Computed values

formula & space group & method & V/N [Å³ per atom] \\
\hline
rock-salt dysprosium monosulfide & - & r²SCAN & 20.8 \\
C5Ta5Zr & C2/m & r²SCAN & 12.2 \\